Calculated properties

We ran r2SCAN on r2SCAN+rVV10 geometries on a surface Zn atom (bonded to 3 O, and to N of the adsorbate; 1.2 Å below the adsorbate-free surface's top heavy atom) beside intact adsorbed pyridine on OH-terminated amorphous InGaZnO4 (6.9 OH nm⁻²) (surface concentration Γ = 0.86 nm⁻²) (remark: one small patch, and a learned potential made the glass; the surface is metastable, as it has a lower form; a bond of the surface opens) and found that its Bader charge of Zn (ground state) is 1.29 e and its Bader charge of Zn (with the core hole, counting its charge) is 1.89 e.
We ran optB88-vdW//rev-vdW-DF2 on the reaction SiHF* → SiF* + H* on Si/Ti-terminated C54-TiSi2(131) (axes a < b < c) (remark: the same calculation in rev-vdW-DF2 missed its lab check) and found that its activation barrier from the adsorbed reactant is 0.42 eV.
When the reaction NH3* + I* → NH2* + HI* on Al-terminated θ-CuAl2(001) is calculated with harmonic transition-state theory on optB88-vdW//rev-vdW-DF2 (remark: the same calculation in rev-vdW-DF2 missed its lab check on barriers; the barrier may be too low, as DFT didn't follow the whole path; a lower minimum lies just before the saddle), the log10 of the forward rate constant in s⁻¹ (200 °C, per site at unit coverages) is -2.0, the log10 of the forward rate constant in s⁻¹ (300 °C, per site at unit coverages) is 0.9 and the log10 of the forward rate constant in s⁻¹ (400 °C, per site at unit coverages) is 2.9.
We ran HISS + transition-state theory with a kT/h prefactor on a Ge dangling bond (backed by three Si) near the interface of SiO2 on relaxed Si0.75Ge0.25(001) (0.5 Å into the Si0.75Ge0.25 from interface 2, total charge +1, reaction: Ge-H + H in a bond of the channel → bare Ge + H2) (remark: one path at one site in one model; the same calculation in HSE06 missed its lab check) and found that its log10 of the zero-point-corrected reverse rate per second (at 125 °C) is 2.2 and its log10 of the zero-point-corrected reverse rate per second (at 400 °C) is 6.8.
We ran rev-vdW-DF2 on CH2CH* on Pt(111) and found that its net Bader charge on the adsorbate is 0.01 e, its work function change on adsorption (one adsorbate per 1.29 nm²) is -0.45 eV and its highest harmonic wavenumber of the adsorbate is 2996 cm-1.
We ran optB88-vdW on rev-vdW-DF2 geometries on an ordered monolayer of the alcohol C12H26O (R-OH → RO* + H*, R = dodecyl, H* on a surface anion) on pristine anatase TiO2(101) (2.58 molecules per square nanometre, with 1 in the computational cell) (remark: this kind of calculation missed its lab check; such changes were mostly too negative; protons moved, so the layer isn't quite the equation's product) and found that its change in work function on coating (the step in the vacuum level, with no band bending) is -1.37 eV.
We ran ωB97M-V//ωB97X-D3(BJ) on the gas-phase dissociation NbBr5⁺ (rearranged) → NbBr4⁺ + Br (remark: not checked against measurements) and found that its dissociation energy at 0 K is 0.35 eV.
We ran detailed balance with unit sticking on optB88-vdW//rev-vdW-DF2 on MoF3 on the Si-terminated (110) surface of Mo5Si3 (remark: the same calculation in rev-vdW-DF2 missed its lab check on binding energies) and found that its log10 of the desorption rate constant in s⁻¹ (200 °C) is -16.2, its log10 of the desorption rate constant in s⁻¹ (300 °C) is -10.1 and its log10 of the desorption rate constant in s⁻¹ (400 °C) is -6.0.
We ran PBEsol on r2SCAN+rVV10 geometries on a freestanding HfO2 membrane with (110) faces and 4 cation layers, derived from the monoclinic P21/c polymorph (unpassivated) (remark: not checked against measurements) and found that its surface energy (mean of both faces) is 1.46 J/m², its energy relative to the bulk monoclinic (P21/c) phase is 864.0 meV per cation and its magnitude of the difference between its faces' vacuum levels is 0.00 eV.
We ran r2SCAN on interstitial C at the asymmetric 35.4° grain boundary (1 -4 1)/(-11 -4 5) (Σ27) in fcc Cu (site ranked 10 of 65 from the most stable by a learned potential, 1.23 solute atoms per nm²) and found that its shortest C-Cu distance is 1.90 Å, its Bader charge of the C solute is -1.00 e and its Voronoi volume of the C solute is 8.0 Å³.
When SiHF3(ads) on Si-terminated WSi2(112), tetragonal phase is calculated with r2SCAN+rVV10//rev-vdW-DF2 (remark: the same calculation in rev-vdW-DF2 missed its lab check), the adsorption energy (negative if bound) is -0.26 eV and the formation energy (against HF(g), SiH4(g) and H2(g)) is -4.42 eV.
We ran r2SCAN+rVV10 on the 6-cation-layer free-standing (10-10) slab of hexagonal wurtzite GaN (P63mc) (2×1 slab model with a 33 Å² cross section, 5 H2O added to each of its two faces) (remark: not checked against measurements) and found that its polar displacement in the film's middle as a share of the bulk's (along the bulk's direction) is 100 %, its polar displacement of the cations relative to the anions in the film's middle (in-plane magnitude) is 0.640 Å and its polar displacement of the cations relative to the anions in the film's middle (out-of-plane magnitude) is 0.000 Å.
When the gas-phase dissociation SeH(vinyl) → SeH + C2H3 is calculated with r2SCAN-D4//ωB97X-D3(BJ) (remark: not checked against measurements), the bond dissociation energy at 0 K is 2.97 eV.
When the reaction Mo(CO)6 → Mo(CO)5* + CO* at a full inhibitor layer of aniline (bound by aniline → C6H6N* + ½ H2; 2.6 per nm²) on clean molybdenum (110) surface (1.54 nm² slab cell, gas phase at 10 Pa) is calculated with transition-state theory on optB88-vdW//r2SCAN+rVV10 (remark: not checked against measurements; with estimated vibrations), the log10 of the net rate per site in s⁻¹, ignoring competing reactions (150 °C) is -13.8, the log10 of the net rate per site in s⁻¹, ignoring competing reactions (250 °C) is -11.8 and the log10 of the net rate per site in s⁻¹, ignoring competing reactions (350 °C) is -10.6.
When the reaction O-H* + SiPh(OMe)3 → O-SiPh(OMe)2* + MeOH (first ligand exchange) on α-cristobalite SiO2(101) with 4.9 single silanols per nm² (1.63 nm² cell) is calculated with r2SCAN+rVV10 (remark: not checked against measurements), the adsorption energy before reaction (negative if bound) is -1.18 eV, the reaction energy (from the separated reactants to the separated products) is -0.66 eV, the reaction energy (from the separated reactants to the separated products, at the best site found) is -0.91 eV, the reaction energy (from the separated reactants to the adsorbed products, before desorption) is -1.06 eV and the desorption energy of the gaseous product is 0.41 eV.
We ran r2SCAN on tin-doped Si3Ge (P-4m2) with [Sn_Ge] = 1.5×10²¹ cm⁻³ (12.5% of that sublattice) (ordered-alloy model without spin-orbit coupling, periodic arrangement of neutral dopant atoms, undoped bulk r2SCAN cell dimensions) (remark: the same calculation in HSE06 missed its lab check) and found that its theoretical change in the band gap on doping (between the host-like band edges) is -0.071 eV.
We ran optB88-vdW//rev-vdW-DF2 on loss of one I atom from adsorbed SiCl3I to the surface, forming SiCl3* and I*, on Si-terminated MoSi2(112) in the tetragonal phase (remark: the same calculation in rev-vdW-DF2 missed its lab check) and found that its activation barrier from the adsorbed reactant is 0.38 eV and its energy of the transition state relative to the gas-phase reactant is -0.25 eV.
We ran r2SCAN on H at an interstitial site in amorphous In-Ga-Zn oxide (In:Ga:Zn = 2:1:2 at. ratio) (sample #3, 161 atoms) (remark: a learned potential made the glass; not checked against measurements) and found that its mean energy over all O sites, relative to the most stable form found (charge +1) is 0.75 eV and its standard deviation of the energy over all O sites (charge +1) is 0.38 eV.
When the recoil ejection of Br from the surface of Si(111) with one Si-H bond per outermost atom, of which 5.2 per nm² are converted to Si-Br (momentum imparted along the outward normal to the topmost atom, Br, held to the surface by 1 Br-Si bond, 1.15 nm² surface cell at 0 K) is calculated with HSE06 on r2SCAN geometries (remark: the same calculation in r2SCAN missed its lab check on differences between elements' cohesive energies), the frozen-atom removal energy (to take neutral Br far away with every atom frozen) is 3.46 eV.
We ran r2SCAN+rVV10 with PBEsol's Born charges and ε∞ on perovskite SrTiO3 with 4 La for Sr and 4 Sc for Ti in 8 formula units (one quasi-random cell, stress-free, space group P1, pseudocubic axes a ≤ b ≤ c, single domain at 0 K and fixed strain) (remark: this method missed its lab check; the cell is polar, so this may be a frozen ferroelectric's response; omits the quantum motion that keeps real SrTiO3 non-polar) and found that its mean static permittivity is 51.3, its static permittivity along a is 48.7, its static permittivity along b is 57.6 and its static permittivity along c is 47.7.
When a Si atom (bonded to 2 H and 2 N) of intact adsorbed SiH2(NMe2)2 on amorphous Al2O3 with 7.2 OH per nm² (coverage 0.90 per nm²) is calculated with r2SCAN on r2SCAN+rVV10 geometries (remark: one small patch, and a learned potential made the glass; the surface is metastable, as it has a lower form), the Bader charge of Si (ground state) is 2.85 e, the Bader charge of Si (with the core hole, counting its charge) is 2.39 e and the adsorbate's gain of Bader electrons with the core hole (which overstates the charge transfer) is 0.12.
We ran r2SCAN on an O atom (bonded to 1 In and 2 Ga; 3.93 Å from the defect) at an O vacancy (charge 0; the missing O was bonded to 1 In, 1 Ga and 1 Zn; nearest metals Ga at 1.5 Å, In at 1.9 Å, Zn at 2.5 Å, Ga at 3.4 Å and Zn at 3.5 Å) in amorphous In-Ga-Zn oxide (In:Ga:Zn = 2:1:1) (remark: such values missed their lab check; a learned potential made the glass) and found that its quadrupole coupling C_Q of ¹⁷O is 5.08 MHz and its field-gradient asymmetry η is 0.21.
When an AB-type thermal ALD cycle for Ru on Ru(0001) (A = Ru(cod)(CO)3, B = O3) (doses: 10 Pa for 2 s then 100 Pa for 10 s, with 5 s purges, cod: 1,5-cyclooctadiene) is calculated with a mean-field microkinetic model on optB88-vdW//rev-vdW-DF2 (worse than guessing on published processes) (remark: this model missed its lab check; the model has no sink for the precursor's carbon, so any that stays limits growth; no growth of Ru, with solid C favoured; that may be false, as this functional puts deposition too far uphill), the net Ru growth per cycle (300 °C) is 0.00 atoms/nm².
When an isolated neutral Cd–Ba atom pair (lowest electronic state found, relative to the separated-atom limit) is calculated with scalar-relativistic LDA (remark: not checked against measurements), the interaction energy (2.4 Å apart) is 2.039 eV, the interaction energy (2.6 Å apart) is 1.035 eV, the interaction energy (2.8 Å apart) is 0.514 eV, the interaction energy (3 Å apart) is 0.216 eV, the interaction energy (3.25 Å apart) is -0.093 eV and the interaction energy (3.5 Å apart) is -0.227 eV.